amorphous SiO2 bearing 2.1 trimethylsiloxy groups and 2.1 OH groups per nm², etch step (*O)3Si(OSi(CH3)3) + HF(g) + HF(g) → (*O)2SiF(OSi(CH3)3) + *OH + HF(g) (HF breaking the Si-O back bond, with a second HF as the proton's relay), at the Si atom initially coordinated to four O atoms at 1.60, 1.60, 1.66 and 1.66 Å, breaking the 1.66 Å bond, 1.45 nm² supercell | rev-vdW-DF2//r2SCAN+rVV10 (remark: not checked against measurements; one patch of a glass that a learned potential made; one site of one small amorphous model; the reference surface relaxed to a lower form) | co-adsorption energy of both molecules before reaction (negative if bound): -0.93 eV | reaction energy (from the separated reactants to the separated products): -0.75 eV | reaction energy (from the separated reactants to the separated products, at the best site found): -1.33 eV | reaction energy (from the separated reactants to the adsorbed products, before desorption): -1.26 eV